{"formula": "ZnPd4Sc2Y", "sg": "R-3m", "xc": "DFT (r2SCAN)", "modulus of rigidity [GPa]": 22.9, "modulus of elasticity in tension [GPa]": 63.5, "Poisson's coefficient ν": 0.39, "density ρ [g/cm^3]": 7.73, "bulk modulus [GPa]": 89.7, "universal anisotropy factor A_U": 0.81}
{"formula": "YSr3Se4", "sg": "Cmmm", "xc": "r²SCAN+rVV10", "modulus of rigidity [GPa]": 35.8, "modulus of elasticity in tension [GPa]": 88.3, "Poisson's coefficient ν": 0.24, "density ρ [g/cm^3]": 4.92, "bulk modulus [GPa]": 55.6, "universal anisotropy factor A_U": 1.0}